Simulation summary

crystal & symmetry & theory & electron density of states mass [m_e] & effective density of conduction states at 300 K [per cm³] & distance to the next conduction band [eV] & hole mass [m_e] & hole density of states mass [m_e] & effective density of valence states at 300 K [per cm³] \\
\hline
Ba$_{3}$Zn$_{5}$Sc$_{2}$O$_{11}$ & F$\bar{4}$3m & r²SCAN & 0.46 & 7.7e+18 & 1.36 & 2.9 & 8.3 & 5.9e+20 \\